First-principles data

| crystal | case | theory | remark | result |
|---|---|---|---|---|
| amorphous SiO2 surface with 1.4 free OH/nm² | etch step (*O)3SiF + HF(g) → (*O)2SiF2 + *OH (HF breaking the Si-O back bond, with a neighbouring group of the surface as the proton's relay), Si site with initial bond lengths Si-F 1.58 Å and Si-O 1.63, 1.63, 1.65 Å, breaking the 1.63 Å bond, 1.45 nm² cell | rev-vdW-DF2//r2SCAN+rVV10 | not checked against measurements; one patch of a glass that a learned potential made; one site of one small amorphous model; other bonds change too; the surface is metastable, as it has a lower form | reaction energy ΔEr (product relative to isolated reactants) -1.11 eV |
| the reaction Al(C2H5)3* → Al(C2H5)2* + C2H5* on Al/Cu-terminated η2-CuAl(001) (axes b < c < a) | - | r2SCAN+rVV10//rev-vdW-DF2 | this method puts whole depositions too far uphill | reaction energy for separately adsorbed reactants and products -0.27 eV |